First-principles data

o-HfO₂ in Pca2₁, (V_O–Zr_Hf) defect complex, defect charge +1, S = 1/2, O position (3 × Hf, d_avg = 2.10 Å), ~C1 point symmetry | DD-PBE0 on HSE06 geometries (remark: the electron may be partly the host's own) | net spin on all the Hf atoms 0.35 electrons | net spin on all the O atoms 0.37 electrons | net spin on all the Zr atoms 0.28 electrons
zircon-type HfSiO₄, (Si_Hf–P_Si) defect complex, defect charge 0, electron spin 1/2, point symmetry ~C1 | PBEsol on HSE06 geometries | net spin on all the Hf atoms 0.01 electrons | net spin on all the O atoms 0.38 electrons | net spin on all the P atoms 0.00 electrons | net spin on all the Si atoms 0.60 electrons